r2SCAN predicts that Mg substituting for Sn in Pd2Sn [Pnma] (1 in 8) has a lattice constant a of 5.685 Å, a unit cell dimension b of 4.275 Å, a unit-cell edge length c of 8.193 Å, an average distance from the dopant site to its 10 nearest neighbors of 2.786 Å and a ΔV_atom/V_atom of -1.251 %.
r2SCAN gives the neutral H_i defect in CsTe2O6 [Fd-3m] (36-atom cell) a largest atomic shift in the host crystal of 0.843 Å.